DFT results

Crystal, Case, Method, Remark, Result
a-InGaZnO (In:Ga:Zn = 1:1:2), "H atom (neighbours Zn at 1.77 Å (which has 3 O), In at 1.93 Å (4 O); nearest O at 2.65 and 2.70 Å) at an O vacancy holding one H (charge 0; as H on metal; the missing O was bonded to 2 In and 2 Zn; nearest metals In at 2.0 Å, Zn at 2.1 Å, In at 2.2 Å, Zn at 2.2 Å and Zn at 3.5 Å)", HSE06 on r2SCAN geometries, a learned potential made the glass; this form is never the stable one in HSE06, net s spin on the atom (in its PAW sphere) 0.025 electrons
a regular Al-O bond near the interface of Al2SiO5 on GaN(0001), "1.1 Å into the amorphous Al2SiO5 from interface 2, the N face, (000-1), of GaN against Al2SiO5, total charge 0, reaction: Al-O + H2 → Al-H + H-O", HISS, one path at one site in one model; the bonds that change differ from those named; the products have a lower arrangement; not checked against measurements, energy of the final state relative to the neutral site alone and H2 in the gas 2.18 eV